1. GeMn2Ti in Fm-3m, no. 225: DFT (r2SCAN) net spin moment 1.20 μB per atom
2. DyFeO3 in P63cm: DFT (r2SCAN) (remark: 4f moments left out) net spin moment 0.00 μB per atom
3. HfP2Se7 in P1, no. 1: r²SCAN+rVV10 net spin moment 0.00 μB per atom
4. Mn3P4Y2 in P-3m1, no. 164: r²SCAN+rVV10 net spin moment 0.00 μB per atom